Relaxed structures from a DFT study of interstitial O near the interface of amorphous Al2O3 on amorphous InGaZn4O7

They can include metastable forms and reference structures, such as a clean host or a free molecule. Learned potentials proposed many of the starting structures, and made any amorphous part.

A periodic cell (Al52Ga11In11O156Zn44, charge +1, net moment 1 μB), relaxed in r2SCAN:
274
Lattice="11 0 0 0 11 0 0 0 25.5228" pbc="T T T"
O 2.169 0.316 -0.001
Al 3.611 1.349 0.037
Zn 3.558 4.394 0.04
Zn 0.541 1.327 0.168
O 5.511 3.9 0.161
O 8.551 7.743 0.166
Al 10.672 4.578 0.361
Zn 2.247 6.948 0.355
Zn 10.509 7.902 0.44
Zn 5.085 8.639 0.372
Ga 6.646 0.502 0.475
O 6.999 9.732 0.569
In 7.551 5.816 0.653
O 3.204 8.832 0.785
Zn 8.606 2.319 1.398
O 2.99 5.602 1.442
O 6.007 7.202 1.427
O 3.945 1.877 1.696
O 10.417 1.571 1.814
O 6.847 1.39 2.07
O 7.766 3.999 2.064
O 0.877 7.601 2.112
In 7.742 8.451 2.106
In 5.701 3.226 2.246
O 10.847 4.473 2.159
Zn 4.448 6.546 2.377
Zn 1.358 5.701 2.586
O 8.703 6.615 2.582
Zn 2.379 8.883 2.611
Zn 10.698 10.898 2.728
O 9.549 9.362 2.918
Ga 3.041 0.967 3.028
O 1.67 10.674 3.019
Zn 0.328 2.768 3.162
O 4.874 4.906 3.305
Zn 10.471 7.671 3.526
In 8.95 4.827 3.642
O 3.815 7.934 3.649
O 6.954 9.598 3.631
Zn 6.253 0.644 3.766
O 2.151 2.418 3.829
O 4.364 10.989 3.848
O 5.473 2.561 4.345
O 1.979 5.457 4.449
Zn 5.313 8.954 4.461
Ga 8.665 10.035 4.549
O 10.195 3.347 4.728
In 3.467 3.828 4.653
O 10.314 0.164 4.758
Zn 5.755 5.773 4.79
O 0.935 8.383 4.88
O 9.98 6.294 5.043
Zn 1.062 10.336 5.033
O 7.745 0.581 5.121
Zn 2.614 7.298 5.079
O 7.575 5.032 5.288
O 6.352 7.389 5.565
Zn 4.175 0.426 5.727
In 0.41 4.811 5.739
O 8.928 8.647 5.75
Zn 9.447 1.629 5.832
Ga 8.133 6.883 5.927
O 4.648 4.723 6.086
In 6.417 3.3 6.165
O 5.263 9.836 6.233
O 2.345 0.125 6.252
Zn 6.645 0.199 6.646
In 10.748 7.946 6.593
O 1.846 3.542 6.658
O 3.273 7.769 6.843
Zn 1.507 1.637 7.019
O 5.213 1.583 6.952
O 8.089 2.338 7.138
Zn 5.3 8.152 7.183
O 0.619 6.144 7.411
Zn 2.681 9.56 7.528
O 10.682 1.454 7.587
O 8.811 6.863 7.739
O 0.721 9.312 7.761
Zn 4.714 5.198 7.967
O 6.271 4.092 8.205
Zn 2.349 6.785 8.222
O 7.143 9.256 8.341
O 7.291 10.575 8.396
Zn 9.661 2.797 8.527
Ga 2.027 3.808 8.516
O 5.631 6.837 8.542
Zn 4.24 1.121 8.554
Zn 0.057 10.859 8.679
Zn 6.975 2.413 8.834
O 2.577 2.084 8.897
Zn 7.334 5.639 8.867
Zn 10.318 5.61 8.889
O 3.872 10.247 8.939
O 3.151 5.117 9.108
O 8.822 4.415 9.326
O 0.453 3.988 9.426
In 8.787 8.274 9.425
O 9.609 10.117 9.812
O 2.375 7.648 9.897
O 5.652 1.449 9.961
O 8.541 2.011 10.089
O 10.422 7.069 10.225
O 1.207 0 10.315
Zn 5.575 7.351 10.407
O 7.554 6.981 10.486
Zn 5.431 10.528 10.649
In 2.799 9.554 10.673
Ga 8.532 0.33 10.808
In 2.207 1.718 11.003
Ga 8.447 3.662 11.119
Ga 1.05 7.239 11.072
Zn 3.453 5.174 11.185
O 6.626 3.94 11.324
O 4.713 8.819 11.318
Ga 5.401 2.564 11.407
Zn 0.426 4.362 11.384
O 7.179 10.281 11.354
O 3.694 3.239 11.523
Zn 10.845 10.097 11.517
O 3.652 0.292 11.741
O 9.625 4.916 11.863
O 4.948 6.148 11.926
Zn 8.916 6.844 11.896
O 1.167 8.799 12.038
O 1.678 5.759 12.054
O 0.705 2.618 12.15
O 9.676 0.4 12.254
O 9.381 8.588 12.651
Zn 6.445 5.301 12.781
O 8.447 2.67 12.891
Zn 4.725 7.791 13.031
O 5.656 1.624 13.103
Zn 7.776 9.578 13.064
Ga 10.162 1.971 13.153
Al 4.156 0.521 13.412
O 7.992 6.18 13.661
Zn 10.986 8.547 13.708
Zn 9.66 5.219 13.843
O 2.983 7.512 13.882
Al 1.978 6.052 14.044
Ga 7.104 2.427 14.12
Zn 4.281 3.267 14.062
O 6.335 8.298 14.12
O 3.165 1.657 14.185
Zn 1.54 2.678 14.157
O 2.692 4.411 14.233
O 0.19 6.637 14.229
O 6.154 4.065 14.329
O 4.22 9.975 14.333
O 0.213 1.194 14.39
O 10.524 3.668 14.415
O 7.188 10.63 14.604
O 1.219 9.592 14.825
Al 2.845 8.904 14.945
Al 7.561 7.296 15.002
Al 5.777 9.742 15.269
Al 0.353 10.967 15.554
O 7.793 1.882 15.754
O 9.058 7.79 15.846
O 9.693 10.394 15.943
Al 8.117 0.174 15.974
O 4.322 5.671 16.008
O 1.789 5.989 15.99
O 4.557 3.214 16.138
Al 10.745 3.741 16.14
Al 5.875 4.761 16.064
Al 0.151 6.697 16.065
Al 2.935 4.417 16.154
O 6.796 6.358 16.249
O 1.479 3.222 16.267
O 5.31 0.142 16.557
O 10.079 5.385 16.584
O 3.18 8.407 16.59
O 6.4 8.895 16.706
O 7.378 4.132 16.977
Al 9.719 8.95 16.978
O 0.892 0.502 17.058
Al 4.816 1.766 17.113
O 0.323 8.181 17.075
O 9.832 2.824 17.261
Al 3.499 6.472 17.417
Al 1.593 1.966 17.547
Al 7.938 2.504 17.539
Al 8.52 5.352 17.546
O 7.727 0.04 17.724
Al 6.407 7.45 17.811
Al 1.917 8.645 17.836
O 3.266 1.517 17.945
O 3.049 4.71 17.935
Al 6.077 10.245 17.988
O 6.14 2.327 18.202
O 5.013 6.536 18.438
O 7.771 6.594 18.576
O 2.412 7.186 18.629
O 9.455 9.425 18.67
O 2.215 10.027 18.847
O 1.071 2.921 18.933
O 8.751 1.903 19.129
Al 10.173 3.06 19.122
O 9.156 4.567 19.095
O 5.955 8.812 19.075
O 5.084 0.132 19.33
Al 8.93 0.14 19.253
Al 3.323 0.334 19.265
Al 2.489 4.168 19.492
Al 5.728 3.086 19.724
O 3.926 3.092 20.107
O 6.442 4.68 20.059
O 1.118 5.285 20.071
Al 5.177 5.917 20.086
O 0.716 8.403 20.143
Al 9.989 8.494 20.063
Al 8.173 5.614 20.16
O 10.664 0.25 20.26
Al 2.007 6.951 20.337
Al 1.171 10.135 20.426
O 9.334 6.979 20.471
O 3.553 5.57 20.641
Al 5.02 8.635 20.573
O 7.739 10.784 20.558
O 2.432 0.419 20.799
Al 6.095 0.337 20.872
O 10.514 3.027 20.958
O 3.29 8.331 20.982
O 5.896 2.062 21.155
O 5.839 7.15 21.189
Al 0.551 4.363 21.432
O 9.515 9.178 21.646
Al 10.733 1.423 21.674
O 5.277 9.978 21.664
Al 4.246 2.623 21.851
O 8.358 5.543 22.033
O 2.168 3.758 22.053
O 1.813 6.635 22.147
Al 9.018 7.292 22.194
Al 8.393 10.468 22.229
O 0.938 10.062 22.366
O 9.219 1.115 22.514
Al 3.269 5.332 22.512
Al 2.336 0.313 22.59
O 3.947 1.142 22.78
O 4.699 4.08 22.814
Al 2.956 8.066 22.754
O 6.823 0.314 22.997
O 1.05 1.608 22.954
O 10.774 4.812 22.977
O 7.618 7.942 22.997
Al 5.959 7.218 23.08
O 4.195 6.826 23.166
Al 8.945 4.576 23.347
O 10.418 7.488 23.292
O 7.541 3.377 23.395
Al 10.605 9.305 23.381
Al 5.053 10.558 23.388
Al 7.889 1.657 23.535
O 3.242 9.841 23.497
Al 0.8 6.352 23.667
Al 1.631 3.265 23.78
O 8.956 9.942 23.899
Al 6.03 4.219 23.989
O 2.266 5.093 24.1
O 5.742 8.863 24.093
O 6.527 5.881 24.204
O 1.92 7.865 24.234
Al 7.69 8.883 24.55
O 3.013 2.739 24.758
Al 2.111 9.566 25.02
O 5.035 0.407 25.083
O 0.388 3.165 25.117
O 9.064 4.723 25.135
O 0.285 9.542 25.102
O 8.03 1.472 25.26
O 0.332 6.146 25.446

A periodic cell (Al52Ga11In11O156Zn44), relaxed in r2SCAN:
274
Lattice="11 0 0 0 11 0 0 0 25.5228" pbc="T T T"
Al 3.609 1.354 0.042
Zn 3.555 4.397 0.048
Zn 0.539 1.329 0.181
O 5.509 3.897 0.171
O 8.55 7.743 0.166
Al 10.668 4.579 0.361
Zn 2.227 6.964 0.386
Zn 5.074 8.63 0.381
Ga 6.639 0.496 0.496
Zn 10.501 7.907 0.464
O 6.994 9.726 0.575
In 7.548 5.806 0.67
O 3.195 8.84 0.794
Zn 8.61 2.299 1.418
O 2.979 5.597 1.444
O 5.994 7.193 1.422
O 3.945 1.873 1.699
O 10.42 1.557 1.819
O 6.852 1.37 2.096
O 7.761 3.97 2.07
O 0.866 7.592 2.108
In 7.737 8.437 2.109
O 10.844 4.463 2.154
In 5.695 3.197 2.267
Zn 4.452 6.512 2.382
Zn 1.35 5.691 2.6
O 8.666 6.583 2.561
Zn 2.364 8.88 2.635
Zn 10.725 10.885 2.751
O 9.549 9.359 2.889
Ga 3.045 0.953 3.041
O 1.675 10.668 3.028
Zn 0.335 2.754 3.165
O 4.873 4.873 3.315
In 8.965 4.8 3.634
Zn 10.474 7.685 3.553
O 3.799 7.901 3.625
O 6.948 9.58 3.629
Zn 6.28 0.616 3.803
O 2.159 2.42 3.811
O 4.386 10.977 3.821
O 5.461 2.517 4.385
O 1.982 5.439 4.449
Zn 5.28 8.934 4.43
Ga 8.668 10.021 4.539
O 10.209 3.319 4.721
In 3.455 3.815 4.679
O 10.312 0.144 4.763
Zn 5.76 5.732 4.812
O 0.949 8.367 4.861
O 10.008 6.242 5
Zn 2.622 7.275 5.082
Zn 1.049 10.317 5.136
O 7.726 0.513 5.196
O 7.587 4.997 5.275
O 6.368 7.366 5.537
O 8.979 8.568 5.633
Zn 4.262 0.485 5.707
In 0.412 4.786 5.746
Zn 9.465 1.591 5.865
Ga 8.144 6.846 5.891
O 4.673 4.667 6.102
O 2.417 0.196 6.196
In 6.462 3.238 6.181
O 5.123 9.772 6.184
In 10.76 7.919 6.593
O 1.878 3.551 6.654
Zn 6.691 10.918 6.742
O 3.289 7.728 6.829
O 5.402 1.448 7.026
Zn 1.547 1.634 7.048
O 8.175 2.379 7.144
Zn 5.384 8.151 7.194
O 0.632 6.136 7.41
Zn 2.761 9.564 7.435
O 10.722 1.472 7.59
O 0.742 9.434 7.557
O 8.845 6.856 7.685
O 7.266 9.463 7.869
Zn 4.738 5.164 7.977
O 6.29 4.052 8.209
Zn 2.379 6.782 8.217
Zn 9.687 2.816 8.536
Ga 2.038 3.829 8.517
O 5.648 6.811 8.532
Zn 4.261 1.107 8.566
Zn 0.072 10.855 8.667
Zn 6.987 2.339 8.809
O 2.612 2.109 8.885
Zn 7.337 5.617 8.874
Zn 10.307 5.661 8.91
O 3.836 10.25 8.901
O 3.169 5.13 9.117
In 8.631 8.389 9.241
O 8.836 4.435 9.33
O 7.014 9.889 9.309
O 0.463 4.011 9.42
O 9.624 10.124 9.805
O 2.342 7.698 9.857
O 5.639 1.471 9.964
O 8.554 2.011 10.081
O 10.397 7.149 10.197
O 1.227 0.014 10.28
O 7.57 7.024 10.419
Zn 5.596 7.378 10.387
Zn 5.551 10.46 10.544
In 2.831 9.585 10.661
Ga 8.506 0.314 10.812
In 2.217 1.73 10.993
Ga 1.033 7.271 11.04
Ga 8.452 3.665 11.107
Zn 3.47 5.185 11.2
O 6.637 3.946 11.342
O 4.729 8.833 11.31
Ga 5.411 2.561 11.412
Zn 0.435 4.387 11.379
O 3.702 3.255 11.531
Zn 10.861 10.09 11.462
O 7.086 10.659 11.7
O 3.622 0.315 11.757
O 9.629 4.945 11.836
Zn 8.95 6.913 11.8
O 4.967 6.171 11.921
O 1.683 5.795 12.041
O 1.181 8.815 12.032
O 9.745 0.424 12.202
O 0.727 2.646 12.15
O 9.379 8.621 12.668
Zn 6.467 5.323 12.776
O 8.472 2.695 12.908
Zn 4.741 7.821 13.022
Ga 10.178 1.971 13.118
Zn 7.81 9.622 13.123
O 5.61 1.714 13.166
Al 4.14 0.548 13.415
O 8.007 6.229 13.631
Zn 0.002 8.586 13.691
Zn 9.669 5.269 13.801
O 2.999 7.542 13.886
Al 1.991 6.084 14.03
Ga 7.119 2.461 14.129
Zn 1.538 2.724 14.148
Zn 4.291 3.268 14.055
O 6.329 8.319 14.142
O 3.137 1.664 14.216
O 2.72 4.448 14.232
O 0.213 6.683 14.235
O 6.188 4.109 14.346
O 4.223 10.005 14.343
O 0.174 1.264 14.434
O 10.572 3.756 14.405
O 7.195 10.643 14.671
O 1.226 9.637 14.82
Al 2.85 8.938 14.941
Al 7.572 7.318 14.988
Al 5.772 9.762 15.284
Al 0.362 0.008 15.558
O 7.795 1.911 15.778
O 9.046 7.838 15.852
Al 8.127 0.206 16.01
O 4.344 5.703 16.021
O 1.812 6.017 15.999
O 9.709 10.437 15.977
O 4.566 3.24 16.138
Al 10.757 3.789 16.131
Al 2.956 4.442 16.148
Al 5.892 4.791 16.06
Al 0.176 6.724 16.063
O 1.491 3.261 16.271
O 6.837 6.379 16.261
O 5.298 0.165 16.579
O 10.088 5.432 16.6
O 3.177 8.436 16.59
O 6.344 8.905 16.732
O 7.378 4.163 16.994
Al 9.728 8.977 16.982
O 0.92 0.527 17.063
Al 4.821 1.794 17.115
O 0.33 8.207 17.075
O 9.846 2.867 17.254
Al 3.498 6.497 17.417
Al 1.606 2.001 17.54
Al 7.949 2.55 17.542
Al 8.515 5.399 17.537
O 7.72 0.029 17.748
Al 6.407 7.473 17.824
Al 1.922 8.671 17.835
O 3.061 4.731 17.939
O 3.274 1.551 17.959
Al 6.061 10.257 18
O 6.148 2.346 18.212
O 5.01 6.564 18.45
O 7.767 6.619 18.598
O 2.412 7.211 18.634
O 9.466 9.437 18.682
O 1.079 2.943 18.937
O 2.213 10.046 18.859
O 8.769 1.914 19.112
Al 10.183 3.086 19.111
O 9.152 4.585 19.091
O 5.969 8.833 19.105
O 5.076 0.147 19.348
Al 8.925 0.149 19.255
Al 3.317 0.359 19.27
Al 2.494 4.187 19.492
Al 5.727 3.099 19.731
O 3.927 3.106 20.117
O 6.44 4.692 20.066
O 1.12 5.302 20.074
Al 5.177 5.931 20.091
Al 9.992 8.503 20.072
Al 8.175 5.626 20.163
O 0.719 8.417 20.16
O 10.664 0.262 20.273
Al 2.009 6.968 20.342
Al 1.17 10.15 20.436
O 9.346 6.984 20.481
O 3.553 5.582 20.647
Al 5.022 8.645 20.588
O 7.742 10.809 20.57
O 2.43 0.433 20.81
Al 6.092 0.347 20.881
O 10.512 3.043 20.954
O 3.293 8.34 20.994
O 5.895 2.073 21.164
O 5.837 7.157 21.203
Al 0.551 4.376 21.433
Al 10.729 1.44 21.677
O 9.509 9.187 21.653
O 5.28 9.987 21.677
Al 4.245 2.631 21.858
O 8.353 5.551 22.036
O 2.165 3.768 22.055
O 1.813 6.643 22.153
Al 9.018 7.299 22.2
Al 8.395 10.483 22.237
O 0.937 10.07 22.379
O 9.221 1.13 22.529
Al 3.267 5.338 22.518
Al 2.333 0.322 22.601
O 3.946 1.15 22.788
O 4.697 4.086 22.823
Al 2.956 8.07 22.766
O 6.824 0.322 23.007
O 1.048 1.62 22.953
O 10.77 4.82 22.977
O 7.617 7.945 23.006
Al 5.959 7.219 23.091
O 4.194 6.828 23.175
O 10.42 7.496 23.294
O 7.537 3.381 23.402
Al 8.94 4.584 23.351
Al 10.605 9.311 23.393
Al 5.053 10.561 23.399
O 3.243 9.845 23.504
Al 7.886 1.663 23.552
Al 0.801 6.359 23.675
Al 1.629 3.272 23.783
O 8.954 9.949 23.906
Al 6.026 4.221 24.001
O 2.261 5.095 24.102
O 5.738 8.864 24.1
O 6.527 5.881 24.212
O 1.921 7.866 24.244
Al 7.689 8.885 24.558
O 3.011 2.744 24.761
Al 2.108 9.569 25.027
O 5.035 0.411 25.09
O 0.384 3.165 25.117
O 9.06 4.725 25.137
O 0.284 9.543 25.11
O 8.018 1.472 25.275
O 0.324 6.148 25.446
O 2.166 0.324 25.51

A periodic cell (Al52Ga11In11O156Zn44, charge -2), relaxed in r2SCAN:
274
Lattice="11 0 0 0 11 0 0 0 25.5228" pbc="T T T"
Al 3.597 1.352 0.041
Zn 3.521 4.398 0.075
Zn 0.535 1.336 0.2
O 5.484 3.913 0.197
O 8.523 7.722 0.161
Al 10.656 4.572 0.373
Zn 2.173 6.977 0.442
Zn 5.051 8.607 0.378
Ga 6.638 0.493 0.49
Zn 10.473 7.89 0.461
O 6.992 9.722 0.562
In 7.518 5.783 0.673
O 3.183 8.843 0.811
Zn 8.577 2.305 1.442
O 5.954 7.166 1.44
O 2.929 5.586 1.476
O 3.893 1.894 1.7
O 10.397 1.563 1.817
O 6.829 1.373 2.081
O 7.701 3.984 2.067
O 0.854 7.576 2.095
In 7.707 8.422 2.095
O 10.805 4.458 2.165
In 5.634 3.195 2.325
Zn 4.41 6.491 2.425
O 8.655 6.578 2.559
Zn 1.311 5.671 2.672
Zn 2.342 8.891 2.666
Zn 10.72 10.865 2.719
O 9.523 9.341 2.854
O 1.659 10.689 2.971
Ga 3.011 0.977 3.06
Zn 0.286 2.757 3.206
O 4.728 4.843 3.403
Zn 10.442 7.669 3.52
In 8.904 4.795 3.64
O 6.926 9.582 3.596
O 3.756 7.891 3.656
Zn 6.277 0.61 3.805
O 2.119 2.437 3.849
O 4.362 10.984 3.788
O 5.578 2.477 4.368
Zn 5.255 8.944 4.43
Ga 8.642 10.033 4.499
O 1.776 5.462 4.557
O 10.294 0.143 4.686
O 10.084 3.287 4.703
In 3.236 3.914 4.837
O 0.888 8.382 4.794
Zn 5.679 5.708 4.859
O 9.87 6.306 5.038
Zn 2.52 7.273 5.109
O 7.723 0.503 5.193
Zn 0.986 10.319 5.2
O 7.504 4.973 5.259
O 6.314 7.371 5.503
Zn 4.292 0.532 5.672
O 8.911 8.668 5.691
Zn 9.399 1.576 5.782
Ga 8.094 6.9 5.831
In 0.073 4.748 6.034
O 2.431 0.238 6.133
O 5.26 9.887 6.128
In 6.469 3.207 6.171
O 4.67 4.586 6.173
In 10.711 7.945 6.559
O 1.806 3.621 6.678
O 3.319 7.842 6.781
Zn 6.755 0.077 6.906
O 5.253 1.58 7.02
Zn 1.529 1.681 6.961
Zn 5.355 8.317 7.216
O 7.95 2.035 7.256
O 10.676 1.439 7.411
O 0.742 6.331 7.402
O 0.729 9.529 7.352
Zn 2.733 9.638 7.404
O 9.657 4.502 7.628
O 8.658 7.063 7.668
Zn 4.841 5.162 8.017
O 6.536 4.194 8.247
Zn 2.496 6.825 8.191
Zn 9.604 2.764 8.341
O 6.707 9.812 8.411
O 5.624 6.893 8.473
Zn 0.017 10.868 8.51
Zn 4.192 1.147 8.562
Ga 2.054 3.847 8.561
Zn 7.466 5.802 8.671
O 2.499 2.061 8.784
Zn 6.884 2.404 8.9
Zn 10.499 5.655 8.915
O 3.817 10.27 8.894
O 3.238 5.135 9.067
In 8.209 8.608 9.077
O 0.572 4.034 9.603
O 9.47 10.179 9.555
O 2.402 7.673 9.867
O 5.617 1.409 9.953
O 8.615 2.187 10.074
Zn 5.663 10.272 10.099
O 1.107 10.899 10.11
O 7.57 7.032 10.295
O 10.473 6.994 10.285
Zn 5.513 7.276 10.37
Ga 8.582 0.406 10.73
In 2.814 9.575 10.667
In 2.011 1.662 10.854
Ga 1.126 7.184 11.074
O 4.776 8.856 11.231
Zn 10.724 9.778 11.186
O 3.553 3.156 11.269
Zn 3.457 5.077 11.271
O 7.213 10.397 11.297
O 6.529 3.825 11.419
Ga 5.245 2.431 11.459
Ga 8.303 3.433 11.482
Zn 0.369 4.361 11.541
O 9.464 4.811 11.708
Zn 8.941 6.938 11.696
O 3.246 0.273 11.819
O 4.945 6.147 11.894
O 9.871 0.297 12.027
O 1.166 8.78 11.98
O 1.711 5.721 12.073
O 0.67 2.554 12.171
O 9.371 8.689 12.52
Zn 6.422 5.328 12.817
Ga 10.234 1.726 13.038
O 8.453 2.324 12.964
Zn 4.632 7.82 12.996
Zn 7.701 9.613 13.016
O 5.323 1.599 13.09
Al 3.907 0.523 13.412
O 8.004 6.355 13.483
Zn 10.958 8.728 13.66
Zn 9.795 5.48 13.789
O 2.909 7.501 13.864
Zn 1.659 2.886 14.087
Al 1.908 5.907 14.06
O 6.261 8.32 14.066
Zn 4.485 3.041 14.22
O 0.531 4.537 14.241
O 3.092 4.459 14.236
O 0.221 6.957 14.349
O 4.157 9.977 14.293
O 3 1.586 14.399
O 6.312 4.137 14.41
Ga 7.799 3.03 14.587
O 10.949 1.634 14.664
O 1.202 9.859 14.705
O 7.21 10.558 14.655
O 9.212 4.044 14.916
Al 7.541 7.36 14.92
Al 2.751 8.949 14.872
Al 5.709 9.76 15.234
Al 0.363 0.189 15.565
O 8.88 8.052 15.821
Al 10.729 3.875 15.882
Al 8.082 0.143 16.028
O 7.78 1.844 15.982
O 1.96 6.046 16.036
O 9.745 10.543 16.002
Al 3.065 4.442 16.14
Al 5.951 4.82 16.111
O 4.438 5.731 16.098
Al 0.347 6.751 16.128
O 4.683 3.248 16.216
O 6.908 6.381 16.223
O 1.544 3.337 16.255
O 3.113 8.532 16.533
O 5.328 0.171 16.556
O 10.223 5.574 16.722
O 6.124 8.839 16.703
Al 9.741 9.034 16.942
O 0.351 8.285 17.043
O 0.981 0.593 17.077
O 7.393 4.181 17.081
Al 4.91 1.781 17.161
O 9.957 3.017 17.248
Al 3.494 6.492 17.418
Al 1.664 2.088 17.494
Al 8.63 5.385 17.535
Al 8.053 2.6 17.604
Al 6.431 7.438 17.789
Al 1.932 8.728 17.81
O 7.706 10.841 17.763
O 3.325 1.583 17.961
O 3.121 4.729 17.965
Al 6.02 10.182 17.961
O 6.227 2.298 18.298
O 5.013 6.598 18.481
O 7.791 6.585 18.583
O 2.413 7.253 18.616
O 9.545 9.421 18.686
O 2.191 10.064 18.883
O 8.903 1.838 19.031
O 1.167 2.936 18.969
Al 10.283 3.096 19.059
O 9.158 4.54 19.134
O 6.049 8.814 19.131
Al 8.93 0.086 19.224
O 5.042 0.093 19.318
Al 3.289 0.387 19.261
Al 2.524 4.182 19.5
Al 5.745 3.094 19.765
O 3.951 3.097 20.149
O 6.444 4.689 20.097
O 1.139 5.309 20.073
Al 5.186 5.931 20.096
Al 10.021 8.484 20.079
Al 8.18 5.614 20.153
O 0.742 8.403 20.215
O 10.687 0.23 20.318
Al 2.026 6.975 20.335
O 9.358 6.97 20.485
Al 1.182 10.144 20.462
Al 5.054 8.635 20.58
O 7.761 10.828 20.577
O 3.564 5.576 20.655
Al 6.087 0.318 20.801
O 2.452 0.423 20.838
O 10.538 3.033 20.932
O 3.324 8.328 21.001
O 5.902 2.029 21.18
O 5.848 7.146 21.221
Al 0.556 4.374 21.421
Al 10.732 1.441 21.67
O 9.505 9.173 21.655
O 5.311 9.987 21.672
Al 4.259 2.604 21.876
O 8.352 5.547 22.043
O 2.164 3.769 22.059
O 1.827 6.638 22.157
Al 9.02 7.293 22.199
Al 8.404 10.487 22.243
O 0.957 10.05 22.418
O 9.225 1.139 22.54
Al 3.266 5.326 22.521
Al 2.336 0.314 22.628
O 3.951 1.138 22.82
O 4.697 4.066 22.834
Al 2.97 8.055 22.772
O 1.047 1.619 22.954
O 10.768 4.804 22.972
O 7.62 7.934 23.012
O 6.846 0.29 23.071
Al 5.963 7.205 23.095
O 4.2 6.806 23.186
O 10.426 7.482 23.294
O 7.524 3.373 23.414
Al 8.934 4.578 23.355
Al 10.612 9.293 23.402
Al 5.069 10.559 23.398
O 3.263 9.823 23.508
Al 7.889 1.656 23.567
Al 0.812 6.349 23.68
Al 1.621 3.27 23.781
O 8.971 9.934 23.911
Al 6.011 4.209 24.023
O 2.255 5.088 24.107
O 5.735 8.844 24.105
O 6.526 5.867 24.217
O 1.934 7.847 24.258
Al 7.685 8.884 24.553
O 3.006 2.746 24.762
Al 2.108 9.554 25.026
O 5.024 0.404 25.105
O 0.383 3.167 25.124
O 9.05 4.712 25.141
O 0.283 9.512 25.126
O 8.03 1.473 25.288
O 0.305 6.136 25.441
O 2.151 0.323 25.459
